Calculated properties

| compound | symmetry | theory | D$_{calc}$ [g cm⁻³] | cohesive energy of the solid [eV/atom] |
|---|---|---|---|---|
| ZrNb2O7 | P2/c | r2SCAN+rVV10 | 5.00 | 7.09 |